Simulation summary

| crystal | system | theory | remark | highest filled level relative to the polar Pca21 film's (aligned at the anions) [eV] | lowest empty level relative to the polar Pca21 film's (aligned at the anions) [eV] |
|---|---|---|---|---|---|
| monoclinic HfO2 (P21/c) | in-plane cell vectors of the polar phase's (011) plane scaled by -1% biaxial strain, own orientation of lowest energy | HSE06 on r2SCAN+rVV10 geometries | not checked against measurements | -0.07 | -0.26 |
| antipolar orthorhombic (Pbca) ZrO2 with Al on 6.25% of the cation sites and compensating vacancies on 1.56% of the O sites | clamped to the polar phase's (001) plane at +1% biaxial strain, in its own lowest orientation, one quasi-random Zr30Al2O63 cell | HSE06 on r2SCAN+rVV10 geometries | not checked against measurements | 0.00 | 0.13 |
| Gd:ZrO2 in the antipolar Pbca phase, 6.25 cation% Gd, with compensating V_O on 1.56% of O sites | ε_xx = ε_yy = +2% referred to the polar phase's (001) plane, this phase's own lowest-energy orientation, one SQS realization, Zr30Gd2O63 | HSE06 on r2SCAN+rVV10 geometries | not checked against measurements; 4f levels left out | -0.09 | -0.09 |
| ZrO2, tetragonal, S.G. P42/nmc | in-plane cell vectors of the polar phase's (111) plane scaled by 0% biaxial strain, own orientation of lowest energy | HSE06 on r2SCAN+rVV10 geometries | not checked against measurements | -0.21 | -0.01 |